{"compound": "boron at the Σ3 (112)[11̄0] symmetric tilt grain boundary in fcc iridium", "system": "lowest-energy site, one solute atom per 0.72 nm²", "method": "r²SCAN", "d_min(B-Ir) at the B solute [angstrom]": 2.08, "atoms-in-molecules (AIM) charge of the B solute atom [e]": 0.36, "V_Voronoi of the B solute [Å³]": 9.8}
{"compound": "amorphous In-Ga-O with In:Ga = 1:5", "system": "O atom (bonded to 1 In and 2 Ga at 1.83 to 2.12 Å), quenched structure 2, no defects", "method": "r²SCAN", "remark": "such values missed their lab check; a learned potential made the glass", "¹⁷O quadrupole coupling C_Q (eQV_zz/h) [MHz]": 6.35, "asymmetry parameter of the nuclear quadrupole interaction": 0.65}
{"compound": "a 3-atom Ir cluster on bare C54-TiSi2(001)", "system": "lowest form found, including any reaction with the surface", "method": "RPBE", "remark": "the same calculation in r2SCAN+rVV10 missed its lab check; may include a change of the surface itself; it reacts with the surface, and a lower structure may well be missing; the thin slab distorts; the surface is metastable, as it has a lower form", "per-atom dissociation energy of the supported cluster into isolated adatoms [eV]": -0.47, "energy per atom relative to the bulk metal [eV]": -0.54, "energy released per atom on forming the adsorbed cluster from free gas-phase atoms (positive if exothermic) [eV]": 7.07}
{"compound": "Al(N(CH3)2)3Cl adsorbed on Al/Sc-terminated Al3Sc(111)", "method": "r2SCAN+rVV10//rev-vdW-DF2", "remark": "the same calculation in rev-vdW-DF2 missed its lab check", "energy of formation from Al(s), CH₄(g), NH₃(g), HCl(g) and H₂(g) [eV]": 1.77}
{"compound": "alpha-quartz SiO₂", "system": "cadmium dopant on a silicon site, charge -2, atom: O with 1 Si at 1.56 Å and 1 Cd at 2.12 Å, 2.1 Å from the defect", "method": "r²SCAN", "net Bader charge on O in the ground state [e]": -1.50, "change in O Bader charge relative to the perfect crystal [e]": 0.12}
{"compound": "gas-phase reaction HfH(OMe)3 → Hf(OMe)3 + H", "method": "r2SCAN-D4//PBE0-D3(BJ)", "remark": "not checked against measurements", "BDE_298 [kJ/mol]": 321.8}
{"compound": "adsorbate-free m-HfO₂(1̄11)", "system": "ligand transfer O* + NbCl5 → O-NbCl4* + Cl*, which hands Cl to a top Hf atom (originally bonded to 6 O), A = 1.31 nm² per surface cell", "method": "ωB97M-V//r2SCAN+rVV10", "remark": "not checked against measurements", "adsorption energy before reaction (negative if bound) [eV]": -3.67, "reaction energy from the separated reactants to the product [eV]": -3.97, "minimum ΔE_rxn over the sites sampled (separated reactants → product) [eV]": -4.23}
{"compound": "HCl adsorbed at 2.3 nm⁻² on hydroxylated bixbyite In₂O₃(111) bearing 3.4 bridge-bonded OH per nm²", "system": "removal of one surface atom as InCl3(g), A = 1.78 nm² per surface cell", "method": "rev-vdW-DF2//r2SCAN+rVV10", "remark": "not checked against measurements; a rebuilt layer, which a real surface needn't reach; an upper bound", "energy cost of removal at the easiest site found, with any ligands abstracted from the surface [eV]": 5.33}
{"compound": "CoCp2 adsorbed on hydroxylated α-Al2O3(0001), with 15.3 bridging OH per nm²", "system": "molecular adsorption, coverage 0.73 nm⁻²", "method": "rev-vdW-DF2//r2SCAN+rVV10", "remark": "not checked against measurements", "ΔE_ads (negative means binding) [eV]": -0.65}
{"compound": "Sr-doped tetragonal (P42/nmc) ZrO₂ with Sr on 3.12% of cation sites and compensating vacancies on 1.56% of O sites", "system": "relaxed lattice parameters and positions (zero stress), one Zr₃₁SrO₆₃ SQS, no configurational averaging", "method": "HSE", "remark": "the same calculation in r2SCAN+rVV10 missed its lab check; functionals disagree widely", "average clamped static dielectric constant": 79.3, "ε_min^S (static, smallest principal value)": 20.9, "second-largest principal static permittivity at constant strain": 72.1, "largest principal low-frequency dielectric constant, clamped (fixed strain)": 144.7}
{"compound": "4H-SiC", "system": "rhodium interstitial, N↑ − N↓ equivalent to 0 μB at q = +3 and 1 μB at q = +2", "method": "HSE", "remark": "such barriers missed their lab check, and real ones can be far lower", "classical hole capture barrier at charge +2 from the configuration coordinate diagram [eV]": 0.02, "nonradiative hole capture barrier in the Marcus approximation, charge state +2 before capture [eV]": 0.02}
{"compound": "reaction Mo(CH2CHCH2)Cp(CO)2* → Mo(CH2CHCH)Cp(CO)2* + H* on Mo(110) precovered with 1.7 (Cp) per nm²", "system": "lateral cell area: 1.75 nm²", "method": "r2SCAN+rVV10//rev-vdW-DF2", "remark": "the same calculation in rev-vdW-DF2 missed its lab check on clean surfaces' barriers; no saddle, as the path falls straight to the products", "energy of the highest point on the proposed path relative to the gas-phase reactant [eV]": -5.48}
{"compound": "O₂ interstitial in melt-quenched amorphous InGaZnO₄ (quench rate: 3 K/ps)", "system": "charge -1, as a superoxide ion, with O bonded to Zn at 2.33 Å, and O bonded to Ga at 2.10 Å, Zn at 2.27 Å", "method": "r²SCAN", "remark": "a learned potential made the glass", "interatomic distance in the O–O bond [angstrom]": 1.330, "highest harmonic wavenumber of the defect with the host atoms frozen [cm-1]": 1148, "average Bader charge of those O atoms [e]": -0.41}
{"compound": "a 4-layer stack of WSe2 in AbA BcB AbA BcB stacking", "system": "sites lettered from the bottom, anions in capitals, doped by two symmetric gates, carriers at 300 K, atoms held fixed", "method": "rev-vdW-DF2", "remark": "not checked against measurements", "share of the conduction electrons in layer 3 from the bottom at n2D = 1×10¹³ cm⁻²": 0.37, "share of the conduction electrons in layer 4 from the bottom at n2D = 1×10¹³ cm⁻²": 0.16, "share of the conduction electrons in layer 1 from the bottom at n2D = 3×10¹³ cm⁻²": 0.24, "share of the conduction electrons in layer 2 from the bottom at n2D = 3×10¹³ cm⁻²": 0.25, "share of the conduction electrons in layer 3 from the bottom at n2D = 3×10¹³ cm⁻²": 0.31, "share of the conduction electrons in layer 4 from the bottom at n2D = 3×10¹³ cm⁻²": 0.20}
{"compound": "polar Pca2₁ phase of HfO₂ with 6.25 cat.% Y and compensating vacancies on 1.56% of O sites, the Y filling adjacent cation planes perpendicular to b in turn", "system": "Hf₃₀Y₂O₆₃ cell at zero stress, coherent polarization reversal via the tetragonal structure", "method": "DFT-LDA", "remark": "not checked against measurements", "polarization reversal barrier [meV per formula unit]": 55.2, "total energy change on polarization reversal with the dopant configuration frozen [meV per formula unit]": 6.7}
{"compound": "gaseous WCl5", "system": "name: tungsten pentachloride", "method": "ωB97X-D3(BJ)", "charge on the W atom from Hirshfeld population analysis (HPA) [e]": 0.51, "least positive Hirshfeld charge at a single Cl center [e]": -0.17, "most positive chlorine Hirshfeld atomic charge [e]": -0.03, "Hirshfeld ρs(W)": 0.75, "lowest Hirshfeld spin population among the chlorine atoms": -0.01, "maximum Hirshfeld Nα − Nβ on one Cl atom": 0.08}